First-principles data

According to DFT-LDA, A15 Mo₃Ge (space group Pm3̄n, #223) has a D(E) averaged from about 0.4 eV below to about 0.4 eV above E_F of 0.459 states/eV per atom. At the DFT-LDA level, HfNb₂Ru₃N₆ (space group P312, #149) shows a D(E) averaged from about 0.4 eV below to about 0.4 eV above E_F of 0.509 states/eV per atom. According to MS1, BaAg₂GeSi (space group Fmm2, #42) has a D(E) averaged from about 0.4 eV below to about 0.4 eV above E_F of 0.365 states/eV per atom. According to optB88-vdW, TiTaC2 (space group P4mm) has a D(E) averaged from about 0.4 eV below to about 0.4 eV above E_F of 0.296 states/eV per atom. According to HSE, CaFeCoSi₂ (space group I4̄m2, #119) has a D(E) averaged from about 0.4 eV below to about 0.4 eV above E_F of 0.342 states/eV per atom and a mixing energy relative to CaFe₂Si₂ and CaCo₂Si₂ in the I4/mmm structure of 177.1 meV/atom. According to GGA-PBEsol, Pb4GeCSn2 (space group R3m) has a D(E) averaged from about 0.4 eV below to about 0.4 eV above E_F of 0.357 states/eV per atom and a maximum phonon frequency at Γ (simulation cell) of 589.6 cm⁻¹. According to LDA+U, La₃GaO (space group Pm3̄m, #221) has a D(E) averaged from about 0.4 eV below to about 0.4 eV above E_F of 0.677 states/eV per atom. According to DFT-LDA, Pd₃CuAg₂O₆ (space group P2/m, #10) has a D(E) averaged from about 0.4 eV below to about 0.4 eV above E_F of 0.434 states/eV per atom.